Calculated properties

Crystal; Symmetry; System; Theory; Remark; Result; lab value
RuAgO4; I41/a; -; PBEsol+DMFT; -; "largest paramagnetic-state d-shell local moment at long times 0.245 μB; maximum instantaneous local moment of a d shell 1.677 μB; mass enhancement m*/m 1.135"; -
Cs2AuAs; Cmcm; neutral vacant cesium site, 32 atoms/cell; PBEsol; doubtful: the moment doesn't fit the electron count, so bands are partly filled on this k-mesh; "M_tot per cell 0.582 μB; maximum spin magnetic moment on a single atom 0.050 μB"; -
Na2Li2PbSb2; R-3m; -; optB88-vdW; -; average electron effective mass 0.19 m_e; -
Ta3Te2; I4/mmm; two-dimensional crystal, number of layers: 1; HSE06+D3(BJ); -; calculated band gap Eg 0.00 eV; -
α-Si3N4; P31c; gold-on-silicon substitution (site 2 of 2), 1 of 12 replaced; rVV10; doubtful; "M_tot per cell 0.499 μB; maximum spin magnetic moment on a single atom 0.092 μB"; -
SrV3O8(110) slab; C2/m; 14.0 Å thick film; PET-OMat-S (machine-learned potential); -; surface energy σ 1.00 J m⁻²; -
Hf2Au8Zn(001) slab; Immm; 12.7 Å thick film; mBEEF; -; vacuum work function 4.40 eV; -
Pb3O4; P21/c; -; M06-HF; -; calculated band gap Eg 8.94 eV; Pb3O4 (P42/mbc): band gap 2.1 eV (n-type)
HfCo4Ga3; P4/mmm; -; r2SCAN; -; "cell parameter a 4.045 Å; lattice parameter c 6.051 Å"; -
SrAlSiH(11-20) slab; P3m1; 8.4 Å thick film; HSE06; -; surface energy σ 0.97 J m⁻²; -
Au2Sn(110) slab; I4/mmm; 13.1 Å thick film; PBEsol; -; vacuum work function 4.57 eV; -
TaW3S8; Imm2; neutral vacant tungsten site (site 2 of 2), 24-atom supercell, referenced to the pure elements; rVV10; -; defect formation energy 4.50 eV; -
Mg3Zn8Ga; Cm; -; r2SCAN; -; DOS within ~0.4 eV of EF 0.265 states/eV per atom; -
Pt4PdS8; R-3m; neutral Pd interstitial, 26-atom cell; LDA; -; DOS within ~0.4 eV of EF 0.356 states/eV per atom; -
V7Pt; I4/mmm; -; PBEsol; -; "elastic tensor component C33 368.1 GPa; elastic tensor component C44 73.86 GPa; ν_VRH 0.329; isotropic aggregate VP 6.186 km/s; polycrystalline transverse sound velocity 3.123 km/s; Debye temperature from elastic constants 442.6 K"; -
Y8BTe4Se3; R-3m; sulfur-on-tellurium substitution (site 1 of 2), 1 of 8 replaced; HSE06; -; DOS within ~0.4 eV of EF 0.293 states/eV per atom; -